Computed values

| formula | symmetry | case | functional | remark | result |
|---|---|---|---|---|---|
| amorphous SiO2 slab bearing 4.1 OH per square nanometer of surface | - | band of the Hf-N stretch of N bonded to two C and Hf (mixed with the skeletal bend at N bonded to two C and Hf; the lower in wavenumber of 2 such; one mode per cell) at the reacting site before the step O-H* + O-Hf(C5H5)(NMe2)2* → (O)2Hf(C5H5)(NMe2)* + HNMe2 (earlier: HfCp(NMe2)3 binds at O-H and loses NMe2 as HNMe2), slab model with a cell area of 1.5 nm² | rev-vdW-DF2 | not checked against measurements; one small patch, and a learned potential made the glass | infrared intensity (per cell, field normal to the surface) 1.7 km/mol |
| F + Cs system (two neutral atoms in free space) | - | lowest electronic state found, head-on collision, vs. center-of-mass energy | scalar-relativistic CCSD(T) | not checked against measurements | distance of closest approach (at 1000 eV) 0.4934 Å; distance of closest approach (at 3000 eV) 0.3255 Å |
| amorphous InGaZnO4 of low density (5.24 g/cm³) | - | Zn atom (with a share of the trapped electrons; neighbours O at 1.95 and 2.27 Å; H at 1.75 Å; nearest metal Ga at 2.32 Å; 1.75 Å from the defect) at an O vacancy holding one H (charge -1; as H on metal; the missing O was bonded to 1 In and 2 Zn; nearest metals Zn at 1.9 Å, In at 2.4 Å, Zn at 2.8 Å, Ga at 3.2 Å and Ga at 3.4 Å) | LAK on r2SCAN geometries | such values missed their lab check; a learned potential made the glass; metals trap two of the electrons, and in HSE06 such forms are almost never as stable as charge +1; the sign means little, as η is near 1 | quadrupole coupling C_Q of ⁶⁷Zn 34.1 MHz; field-gradient asymmetry η 0.93 |
| diamond cubic Si | Fd-3m | Zn on Si's site next to interstitial Cu, charge 0, spin 1/2, about Cs symmetry, nucleus: Si with 4 Si at 2.36 to 2.37 Å, 3.82 Å from the atom with the most spin, mean of 2 alike | DD-PBE0 on HSE06 geometries | - | net spin on the atom (in its Voronoi cell) 0.027 electrons |
| CaPd2Si2 | I4/mmm | crystal structure from r2SCAN | r2SCAN + Boltzmann transport with a constant mean free path | this method missed its lab check; the bands' parts of the mean Hall coefficient nearly cancel, so unequal scattering could change even its sign | apparent carrier density from the size of the mean Hall coefficient at 295 K 13.2 ×10²² cm⁻³; Hall mobility at 295 K per nm of mean free path 0.427 cm²/(V s) |
| reaction Ru(cymene)(tmm)* → Ru(cymene)* + tmm* on Ru(0001) | - | cymene: p-cymene, tmm: trimethylenemethane | rev-vdW-DF2 | this method puts whole depositions too far uphill | reaction energy (each species adsorbed separately) -2.98 eV |
| orthorhombic Pca2_1 HfO2 doped with Si on 3.12% of the cation sites, with uncompensated vacancies on 3.12% of the O sites | - | relaxed lattice parameters and positions (zero stress), one Hf31SiO62 SQS, no configurational averaging | HSE06 | not checked against measurements | theoretical band gap (counting any defect levels) 2.1 eV |
| wurtzite GaN | P63mc | B on Ga's site next to interstitial H, charge +1, Cs symmetry, local vibrational mode: the highest of 13, mainly a stretch of N-H | RPBE at r2SCAN's lattice | - | harmonic wavenumber 3452 cm-1 |